Computed values

Formula  Case  Functional  d_min(N_ads-Hf_surf) [angstrom]  Minimum H-bond length, adsorbate N-H···Cl (H···acceptor distance) [angstrom]  Largest change in d(N–N) from the free to the adsorbed molecule [angstrom]  Largest adsorption-induced change in N-H bond length [angstrom]
N2H4 + chlorinated monoclinic HfO2(-111) system with 2.3 terminal and 6.9 bridging Cl per nm²  molecularly adsorbed at 0.76 per nm²  r2SCAN+rVV10  2.61  2.55  0.017  0.009